RPBE run on cobalt monosilicide in P2_13, B20 structure, in shear on (001) along [110], other stresses relaxed (remark: the same calculation in r2SCAN missed its lab check) finished: ideal shear strength (first maximum of the true stress) = 19.8 GPa